Simulation summary

Task: estimate the r2SCAN+rVV10 with HSE06 band edges result for P-62m SrP(10-10) covered by P-3m1 Ta2C(0001) (remark: this method failed a lab check: a barrier's change between two metals on one substrate).
Answer: electron injection barrier 0.20 eV and hole injection barrier 0.94 eV

Q: What does r²SCAN give for HfB2 on CdTe(110)?
A: The interfacial energy is 1.86 J m-2.

Task: estimate the r2SCAN+rVV10 result for a film of Fm-3m Pd(100) on P63/m AcCl3(10-11).
Answer: shortest distance across the interface 2.45 Å and dipole potential step across the interface 0.01 eV

Task: estimate the r2SCAN+rVV10 result for P-4m2 AlGaAs2(100) [zincblende (110)] on P-4m2 AlInAs2(100) [zincblende (110)].
Answer: interface separation work (W_sep) 1.89 J m-2, minimum film–substrate interatomic distance 2.46 Å and potential energy step across the interfacial dipole layer -0.04 eV